DFT results

[DFT (r2SCAN)] Cr-Ni-Rh compound Cr₂Ni₅Rh in Immm, #71: plasma energy ħω_p = 4.84 eV, r.m.s. Fermi speed = 2.92 ×10⁵ m/s, product of resistivity and mean free path = 6.93 ×10⁻¹⁶ Ω m², min. plasma freq. = 4.69 eV, plasma frequency along the direction where it is highest = 4.93 eV, figure of merit ρλ along the optimal transport axis = 6.57 ×10⁻¹⁶ Ω m²